{"compound": "V_Ga near the interface of HfO2 with the (110) face of GaAs", "system": "3.3 Å from interface 2 on the GaAs side, lower GaAs (110) abutting HfO2, 4×As coordination", "method": "HISS", "remark": "one site in one model; a metastable level in HSE06; the defect moves or rebonds away from this site; the same calculation in HSE06 missed its lab check", "Et − Ev (+1/0), GaAs [eV]": 1.03}
{"compound": "N at the Σ9 (114)[1-10] symmetric tilt grain boundary in bcc W", "system": "one solute atom per 0.85 nm²", "method": "RPBE", "remark": "only its sign in r2SCAN was checked against measurements", "Rice-Wang ΔW_sep per solute, no solute migration to a better surface site after cleavage (< 0 embrittling) [eV]": -0.78}
{"compound": "titanium disilicide", "space_group": "Fddd, no. 70", "system": "random distribution of Al on the Si sublattice, 11.9 defects per 100 lattice sites, i.e. 18% of the Si sublattice", "method": "r²SCAN on PBEsol geometries", "N(EF) [states/(eV atom)]": 0.46}
{"compound": "beta-silicon nitride", "space_group": "P63/m, no. 176", "system": "silicon-site technetium (Tc_Si), charge +2, spin 1/2, about Cs symmetry, nucleus: Si with 4 N at 1.71 to 1.78 Å, 3.02 Å from the atom with the most spin, mean of 2 alike", "method": "PBEsol on HSE06 geometries", "remark": "the isotropic part lacks core polarization", "²⁹Si isotropic hyperfine coupling constant [MHz]": -18.9, "anisotropic HF interaction constant b for ²⁹Si (defined by A∥ = a + 2b) [MHz]": -2.22}
{"compound": "Si on Al's site near the interface of amorphous Al2O3 on amorphous InGa3Zn2O8", "system": "5.0 Å into the amorphous Al2O3 from interface 2, at a site bonded to 5 O", "method": "DFT-HSE06", "remark": "one site in one model", "total spin moment in charge state +1 [Bohr magnetons]": 0.00, "nearest-neighbor distance of the Si atom, to O, charge state +1 [Å]": 1.654, "IAO charge of the Si atom, charge state +1 [e]": 1.78}
{"compound": "monoclinic hafnium oxide", "system": "sulfur–tin complex (S_O–Sn_Hf), charge +1, spin 1/2, on the O site with 3 Hf at a mean 2.08 Å, about C1 symmetry, nucleus: Hf with 7 O at 2.05 to 2.31 Å and 1 S at 2.88 Å, 2.88 Å from the atom with the most spin", "method": "DD-PBE0 on HSE06 geometries", "remark": "this charge is never the stable one", "Voronoi spin population of the atom [electrons]": -0.008}
{"compound": "uncovered (111) face of aluminum", "system": "Ta atom (bonded to 5 Cl, and to 4 Al of the surface) of intact adsorbed TaCl5, adsorbed at an areal density of 0.91/nm²", "method": "r²SCAN on r²SCAN+rVV10 geometries", "ground-state partial charge on Ta from Bader analysis [e]": 1.50, "Bader charge of Ta with the core hole (hole charge included) [e]": 0.81, "gain in QTAIM electron population of the adsorbate due to the core hole (exaggerates the charge transfer)": 1.48}
{"compound": "MoSi2 thermal ALD using MoO2Br2 first, Si2Cl6 second and H2 third, on the Mo/Si-terminated tetragonal MoSi2(110) substrate", "system": "doses: 10 Pa for 2 s then 100 Pa for 10 s then 100 Pa for 10 s, with 5 s purges", "method": "a mean-field microkinetic model on optB88-vdW//rev-vdW-DF2 (worse than guessing on published processes)", "remark": "this model missed its lab check; some by-products' volatility is assumed; no growth of MoSi2, with solid SiO2 favoured; that may be false, as this functional puts deposition too far uphill", "net Mo gain per ALD cycle at a substrate temperature of 100 °C [atoms/nm²]": 0.00, "net Si gain per ALD cycle at a substrate temperature of 100 °C [atoms/nm²]": 0.00, "net Mo gain per ALD cycle at a substrate temperature of 200 °C [atoms/nm²]": 0.014, "net Si gain per ALD cycle at a substrate temperature of 200 °C [atoms/nm²]": 0.028}
{"compound": "H-Si(110) surface with each top Si atom singly terminated", "system": "etch step (*Si)(*SiH)Si(OH)2 + H2O(g) + NH3(g) → (*SiH)Si(OH)3 + *SiH + NH3(g) (H2O breaking the Si-Si back bond, with NH3 as the proton's relay; once the site has reacted with 1 H2O), computational cell spanning 1.25 nm² in the surface plane", "method": "r²SCAN+rVV10", "remark": "its k-points omit Γ, so the gap may be too wide", "calculated E_gap (thin slab, incl. surface states, before reaction) [eV]": 2.04, "calculated E_LUMO − E_HOMO of the reacted thin slab (surface states counted, any gas product removed) [eV]": 2.11}
{"compound": "amorphous Ga-Zn oxide (Ga:Zn = 2:1)", "system": "Ga atom (neighbours O at 1.82, 1.84, 1.90 and 1.94 Å; nearest metal Zn at 2.84 Å; 3.3 Å from the defect) at interstitial H (charge +1; as a hydroxyl; nearest metals Ga at 2.3 Å, Ga at 2.6 Å, Ga at 2.7 Å, Ga at 3.1 Å and Ga at 3.3 Å)", "method": "LAK ΔSCF on r²SCAN geometries", "remark": "not checked against measurements; a learned potential made the glass; includes a lasting rearrangement of the glass; without the cell's charged background, about 0.2 eV higher per unit of positive charge", "Ga 2p core-level binding energy shift relative to the Ga average in the defect-free film [eV]": 0.28}
{"compound": "alpha-alumina", "space_group": "R-3c, no. 167", "system": "carbon–carbon complex (C_Al–C_Al), charge -2, Ci symmetry, local vibrational mode: the highest of 5, shared by the defect's C and C", "method": "RPBE at r²SCAN's lattice", "remark": "its lab check passed, but had no case like this", "harmonic vibrational frequency [1/cm]": 1898}
{"compound": "a rearranged form of bare monoclinic ZrO2(001), after adsorbing 0.9 HCl per nm²", "system": "1.07 nm² cell", "method": "r²SCAN+rVV10", "remark": "from a provisional projection", "mean Cl-Zr ICOHP for added chlorine bonded to 2 Zr [eV]": -2.84, "mean ICOBI per Cl–Zr bond, added Cl with 2 Zr neighbors": 0.43}